Computed values

r²SCAN predicts that ZrAg2Zn (Fm-3m) has a magnetic moment of 0.0 μB per atom.

r²SCAN predicts that URh2B2C (I4/mmm) (remark: the magnetic order is undecided) has a magnetic moment of 0.0 μB per atom.

r²SCAN gives β-NiZn (Pm-3m) (remark: the magnetic order is undecided) a magnetic moment of 0.1 μB per atom.

r2SCAN+rVV10 predicts that matlockite-type SrBrF (P4/nmm) has a magnetic moment of 0.0 μB per atom.

r2SCAN+rVV10 predicts that cesium tin oxide (Cs2Sn2O3) (I2_13) has a magnetic moment of 0.0 μB per atom.

r²SCAN predicts that CaMg5Pd2 (Amm2) has a magnetic moment of 0.0 μB per atom.

r2SCAN+rVV10 gives K2HfS2F2 (C2/c) a magnetic moment of 0.0 μB per atom.

PBEsol gives intermetallic NaHg (Pmma) a magnetic moment of 0.0 μB per atom.